DFT results

| Crystal | Space group | Method | Result |
|---|---|---|---|
| rhombohedral SSb4SeTe4 | R3m | rev-vdW-DF2 | ΔH_f -0.19 eV per atom |
| BaMoS3 | Pm-3m | r2SCAN | density of states N(E) averaged over approximately E_F ± 0.2 eV 0.520 states/eV per atom; elastic tensor component C44 42.69 GPa |